LiYbSe2 (R-3m) by PBEsol => theoretical density 6.531 g/cm^3, mean nearest-neighbour (NN) spacing 2.777 Å, a-axis length 3.947 Å, c-axis lattice parameter 19.11 Å, mean Se-site bond distance (CN = 6) 2.780 Å
magnesium metagermanate (R-3), 62% unlike-species pairs, R-3 ordering by HSE06 => theoretical density 4.892 g/cm^3, mean nearest-neighbour (NN) spacing 1.854 Å, a-axis length 5.008 Å, c-axis lattice parameter 27.18 Å; vs measured: MgGeO3 (ilmenite, R-3): density 4.97 g/cm³
CuLaOP (R-3m) by r2SCAN => theoretical density 5.903 g/cm^3, mean nearest-neighbour (NN) spacing 2.335 Å, a-axis length 3.930 Å, c-axis lattice parameter 31.48 Å, mean Cu-site bond distance (CN = 4) 2.344 Å
cesium rubidium rhenium oxide CsRb2ReO4 (I-42m) by PBEsol => theoretical density 5.377 g/cm^3, mean nearest-neighbour (NN) spacing 2.210 Å